Calculated properties

[DFT (r2SCAN)] LiTaWO6 in Immm, #71: volume = 13.0 Å3/atom
[DFT (r2SCAN)] Hf3Os2RhP3 in Amm2, #38: volume = 15.0 Å3/atom
[DFT (r2SCAN)] Ba2ScPuO6 in Fm-3m: volume = 15.2 Å3/atom
[DFT (r2SCAN)] NaMg2OsH5 in Cmc2_1, #36: volume = 13.4 Å3/atom